DFT results

RuZn4 (I4/m), Cd substitutional on Zn, 1/20 substitution by HSE06 → energy of substitution 0.61 eV